Computed values

DFT (PBEsol) run on Cd1 Pb5 Se6 (C2/m) (remark: doubtful) finished: average electronic part of the relative permittivity = 20.33, isotropically averaged refractive index n(λ → ∞) = 4.509